1. wurtzite AlN (space group P63mc), Si on Al's site next to Si on Al's site: HSE06 association energy for Si_Al⁺¹ + Si_Al⁺¹ → (Si_Al-Si_Al)⁺² (energy cost of separating the pair) -0.63 eV, association energy for Si_Al⁻¹ + Si_Al⁺¹ → (Si_Al-Si_Al)⁰ (energy cost of separating the pair) 0.81 eV
2. Ca2AgBiS4 (space group Fmm2), Tb on Ca's site, in the growth that favours it most: r²SCAN with HSE06 band edges E_f(q = +1, E_F = E_VBM) -0.49 eV, E_f(q = 0, E_F = E_VBM) 0.82 eV
3. UTe4Br5 (space group P-1), (001) surface, top layer Br, then Br and Br: r²SCAN+rVV10 Δz of surface Br (positive away from the slab center) -0.40 Å
4. EuNbO3 (space group Imma), (011) surface, top layer half a layer of Nb, then O: r2SCAN local magnetic moment of the topmost Eu atoms 6.59 μB
5. MgAs2 (space group I4122), (211) surface, ending in half a plane of As over Mg, from the bulk band edges: r2SCAN conduction band minimum below the vacuum level 4.28 eV
6. MgCd3Se4 (space group P-43m), substitutional Al impurity at the Mg site: r²SCAN+rVV10 with HSE06 band edges donor level (+1/0) above E_v 2.01 eV, donor level (+1/0) below E_c 0.02 eV
7. In3HfBr7 (space group Cm): r²SCAN+rVV10 minimum hafnium–bromine bond distance d_min 2.60 Å, minimum indium–bromine bond distance d_min 2.88 Å
8. Ag3SeF2 (space group Immm), (011) surface, top layer half a layer of Ag, then F: r2SCAN E_surf 0.42 J/m^2